1. amorphous SiO2 of low density, one CO molecule, at one cell's bottleneck, in a ring of 8 Si and 8 O atoms, centred 2.4 Å from the nearest atom of the undisturbed glass, closest contact C to O 2.61 Å: rev-vdW-DF2 on r2SCAN+rVV10 geometries (remark: not checked against measurements; the glass is a bond-switching model) E_TS − E_gas for permeation (TS: highest point of the easiest path through the glass, gas: free-gas reference state) 0.55 eV, activation energy for diffusion, from the most stable site to the top of the easiest path through the glass 0.78 eV